Calculated properties

compound; space group; method; result; observed
Nb3TcCo2; Fmm2, No. 42; r2SCAN meta-GGA; "theoretical density 9.29 g/cm3; decomposition energy (negative if stable) 142 meV per atom; cohesive energy per atom 5.92 eV atom⁻¹; DOS at the Fermi level 1.05 per eV per atom"; -
CoMnFe2O6; R3, No. 146; r2SCAN+U; "theoretical density 5.40 g/cm3; decomposition energy (negative if stable) 27 meV per atom"; -
SrPdSi; P213, No. 198; r2SCAN meta-GGA; "theoretical density 5.31 g/cm3; decomposition energy (negative if stable) -59 meV per atom; cohesive energy per atom 4.33 eV atom⁻¹; DOS at the Fermi level 0.20 per eV per atom"; -
NaAcS2; I41/amd, No. 141; r2SCAN+rVV10; "theoretical density 4.79 g/cm3; decomposition energy (negative if stable) -12 meV per atom; cohesive energy per atom 4.89 eV atom⁻¹"; -
ReTeS; F-43m, No. 216; r2SCAN+rVV10; "theoretical density 8.98 g/cm3; decomposition energy (negative if stable) -30 meV per atom; cohesive energy per atom 4.97 eV atom⁻¹"; -
LiYPb; P-6m2; r2SCAN meta-GGA; "theoretical density 6.99 g/cm3; decomposition energy (negative if stable) 57 meV per atom; cohesive energy per atom 3.46 eV atom⁻¹; DOS at the Fermi level 0.30 per eV per atom"; -
NaLiAgBi; Pbam, No. 55; r2SCAN+rVV10; "theoretical density 4.79 g/cm3; decomposition energy (negative if stable) 210 meV per atom; cohesive energy per atom 2.30 eV atom⁻¹; DOS at the Fermi level 0.03 per eV per atom"; -
LiNbO3-type ZnGeO3; R3c; r2SCAN meta-GGA; "theoretical density 6.52 g/cm3; decomposition energy (negative if stable) 75 meV per atom; cohesive energy per atom 4.47 eV atom⁻¹"; -
K2TeCl4; P4/mmm, No. 123; DFT (PBE); "theoretical density 2.42 g/cm3; decomposition energy (negative if stable) 57 meV per atom; cohesive energy per atom 2.77 eV atom⁻¹"; -
Cs3BeI5; I4/mcm; r2SCAN meta-GGA; "theoretical density 4.12 g/cm3; decomposition energy (negative if stable) -2 meV per atom; cohesive energy per atom 2.80 eV atom⁻¹"; -
lead uranate; R-3m, No. 166; r2SCAN meta-GGA; "theoretical density 10.01 g/cm3; decomposition energy (negative if stable) 17 meV per atom; cohesive energy per atom 5.93 eV atom⁻¹"; -
LiBeB4N5; Cmcm, No. 63; r2SCAN+rVV10; "theoretical density 2.16 g/cm3; cohesive energy per atom 6.26 eV atom⁻¹"; -
AgZn2InTe4; I-42m, No. 121; r2SCAN+rVV10; "theoretical density 5.85 g/cm3; decomposition energy (negative if stable) 10 meV per atom; cohesive energy per atom 2.82 eV atom⁻¹"; -
BaCuBi3; Pm-3m, No. 221; r2SCAN+rVV10; "theoretical density 8.86 g/cm3; cohesive energy per atom 3.05 eV atom⁻¹; DOS at the Fermi level 0.586 per eV per atom"; -
PbCuScS3; C2/m; r2SCAN meta-GGA; "theoretical density 5.31 g/cm3; decomposition energy (negative if stable) 43 meV per atom; cohesive energy per atom 4.44 eV atom⁻¹"; -
PbZr(BO3)2; R-3, No. 148; r2SCAN meta-GGA; "theoretical density 5.57 g/cm3; decomposition energy (negative if stable) 6 meV per atom; cohesive energy per atom 6.50 eV atom⁻¹"; -
K2NaZn3P3; P-62m, No. 189; rev-vdW-DF2; "theoretical density 3.11 g/cm3; decomposition energy (negative if stable) 25 meV per atom"; -
RbKH2; R-3m, No. 166; r2SCAN meta-GGA; "theoretical density 2.12 g/cm3; decomposition energy (negative if stable) 4 meV per atom; cohesive energy per atom 1.84 eV atom⁻¹"; -
Tl4Ta2Se11; P-1, No. 2; r2SCAN+rVV10; "theoretical density 7.11 g/cm3; decomposition energy (negative if stable) -18 meV per atom; cohesive energy per atom 3.84 eV atom⁻¹"; -
Bi4GaB11S24; P1, No. 1; r2SCAN+rVV10; "theoretical density 3.36 g/cm3; cohesive energy per atom 4.36 eV atom⁻¹"; -
Li4HgP2; Pmn21, No. 31; r2SCAN meta-GGA; "theoretical density 4.42 g/cm3; decomposition energy (negative if stable) 28 meV per atom; cohesive energy per atom 2.54 eV atom⁻¹"; -
PaCl4; I41/amd; r2SCAN+rVV10; "theoretical density 4.71 g/cm3; decomposition energy (negative if stable) -123 meV per atom; cohesive energy per atom 4.72 eV atom⁻¹"; density = 4.72 g/cm³ (298 K)
K2Ti6O13; C2/m; r2SCAN meta-GGA; "theoretical density 3.30 g/cm3; decomposition energy (negative if stable) 36 meV per atom; cohesive energy per atom 6.34 eV atom⁻¹"; -
RbScP2O7; R3m, No. 160; r2SCAN meta-GGA; "theoretical density 3.05 g/cm3; decomposition energy (negative if stable) 39 meV per atom; cohesive energy per atom 5.70 eV atom⁻¹"; -